First-principles data

H2O2/Pt(111), clean surface, coverage 0.94 per nm², intact
functional: r2SCAN+rVV10
remark: at best metastable, as a reacted form is lower in r2SCAN+rVV10
shortest adsorbate–surface O–Pt distance: 2.28 Å
largest change in oxygen-hydrogen bond length on adsorption: 0.021 Å
largest change in O-O bond length on adsorption: 0.002 Å